Computed values

Within scalar-relativistic r2SCAN, the argon–bromine neutral-atom pair in isolation (lowest electronic state found, unrestricted calculation) is found to have an expectation value of S² (0.5 Å apart) of 3.76, an expectation value of S² (0.6 Å apart) of 3.76, an expectation value of S² (0.7 Å apart) of 3.76, an expectation value of S² (0.8 Å apart) of 0.75, an expectation value of S² (0.9 Å apart) of 0.75 and an expectation value of S² (1 Å apart) of 0.75.
An O atom (bonded to 1 In and 2 Ga; 2.51 Å from the defect) at an O vacancy (charge 0; the missing O was bonded to 3 In and 1 Ga; nearest metals In at 1.9 Å, In at 2.0 Å, In at 2.5 Å, Ga at 2.5 Å and Ga at 2.9 Å) in amorphous InGaZnO4 was studied in DFT (r2SCAN) (remark: not checked against measurements; a learned potential made the glass; with the core hole its sign may differ), where its initial-state O 1s binding-energy shift (relative to its element's mean in the defect-free film) equals 0.43 eV and its initial-state O 1s binding-energy shift (relative to the same atom without the defect) equals 0.23 eV.
Within ωB97M(2)//PBE0-D3(BJ), the gas-phase reaction ZnHEt → Zn + C2H6 (remark: not checked against measurements) is found to have a reaction enthalpy at 298 K of -44.6 kJ/mol.
a lone Pt ad-atom directly on GaN(10-10), with no layer in between (without surface reaction) was studied in DFT-PBEsol (remark: the same calculation in r2SCAN+rVV10 missed its lab check; the program warned about an electronic state), where its binding energy against the free atom (positive if bound) equals 4.23 eV.